{"formula": "Sr2MgPt4Al3", "sg": "P-4m2, no. 115", "xc": "r²SCAN", "calculated band gap [eV]": 0.00}
{"formula": "YPbH", "sg": "P-6m2, no. 187", "xc": "r²SCAN", "worst-axis resistivity scaling figure of merit ρ0 × λ [×10⁻¹⁶ Ω m²]": 75.9}
{"formula": "Ho6MnBi2", "sg": "P-62m, no. 189", "xc": "r2SCAN+rVV10", "cell volume per atom [Å^3/atom]": 27.7}
{"formula": "TmCoSn", "sg": "Pnma, no. 62", "xc": "r²SCAN", "avg. spin mag. moment per Co (own + induced) [Bohr magnetons]": 1.26}
{"formula": "Ta8Al7", "sg": "P42/mnm", "xc": "r²SCAN", "Im ε_inter at ħω = 0.5 eV": 95, "Im ε_inter at ħω = 0.75 eV": 59, "Im ε_inter at ħω = 1 eV": 46, "Im ε_inter at ħω = 1.25 eV": 40, "Im ε_inter at ħω = 1.5 eV": 35, "Im ε_inter at ħω = 2 eV": 25}
{"formula": "TiV15O24", "sg": "P1, no. 1", "xc": "r2SCAN+U", "effective density of states for holes at T = 300 K [per cm³]": 1.8e+20, "splitting between the top valence band and the next same-spin band [eV]": 0.42, "energy separation between the spin-up and spin-down valence-band maxima [eV]": 0.55}
{"formula": "AcPd4Al", "sg": "Cmmm", "xc": "r²SCAN", "lightness in the CIE L*a*b* color space": 80, "color coordinate a*": 0.00, "CIELAB b*": 3, "colour coordinate C* (CIELAB)": 3}
{"formula": "CoMn5(PO4)6", "sg": "P1, no. 1", "xc": "r2SCAN+U", "electron effective mass along [1−10] [m₀]": 1.6, "effective electron mass at 2° to the [110] direction [m₀]": 2.2}
{"formula": "In2SiSe3", "sg": "P-1, no. 2", "xc": "r2SCAN+rVV10", "effective electron mass at 10° to the [111] direction [m₀]": 0.33, "conduction-band effective mass at 25° to the b direction [m₀]": 0.64, "effective electron mass at 20° to the [1−1−1] direction [m₀]": 1.4}
{"formula": "Sc11Mg9Zn4", "sg": "Cmmm, no. 65", "xc": "r²SCAN", "Sc 3d orbital occupancy per atom": 2.1, "EF-referenced center of mass of the occupied Sc 3d partial DOS [eV]": -1.06, "Zn 3d orbital occupancy per atom": 9.9, "EF-referenced center of mass of the occupied Zn 3d partial DOS [eV]": -7.30}
{"formula": "Y3PdAl3Ge2", "sg": "P-62m, no. 189", "xc": "r²SCAN", "shortest Pd–Al distance [Å]": 2.67, "shortest Al–Ge distance [Å]": 2.75, "shortest Y–Pd distance [Å]": 2.89}
{"formula": "Ba4P2O", "sg": "I4mm, no. 107", "xc": "r2SCAN+rVV10", "energy above the hull (EAH) [meV/atom]": 9, "cohesive energy [eV/atom]": 4.41, "calculated density [g cm⁻³]": 4.76}